r2SCAN+rVV10 gives Cd2GeS4 (I-42m) a directionally averaged hole effective mass (harmonic mean) of 0.841 m₀.
mTASK gives ordered Ba0.5Ca0.5Mg2SbBi (Cm, no. 8) a directionally averaged hole effective mass (harmonic mean) of 0.278 m₀.
r2SCAN-L predicts that Ba2SeH2 (I4/mmm) (remark: doubtful) has a directionally averaged hole effective mass (harmonic mean) of 3.046 m₀.
r2SCAN predicts that InAl3P2Sb2 (Cm) has a directionally averaged hole effective mass (harmonic mean) of 0.294 m₀ and a maximum zone-centre vibrational frequency of the computational cell of 390.1 1/cm.
N12 gives Bi2Sn2S5 (Cm, no. 8) (remark: doubtful) a directionally averaged hole effective mass (harmonic mean) of 0.337 m₀.
r2SCAN predicts that InGaAl4P2Sb4 (Cm) has a directionally averaged hole effective mass (harmonic mean) of 0.197 m₀, a maximum zone-centre vibrational frequency of the computational cell of 426.5 1/cm and an energy relative to the composition-weighted average of GaAl2PSb2 and InAl2PSb2 in their Imm2 forms of 1.121 meV per atom.
TPSS predicts that CdAgLiSiSe3Te (P1, no. 1) has a directionally averaged hole effective mass (harmonic mean) of 0.899 m₀.
rMGGAC predicts that ordered Fr3TeSe0.5S0.5 (P3, no. 143) has a directionally averaged hole effective mass (harmonic mean) of 1.473 m₀.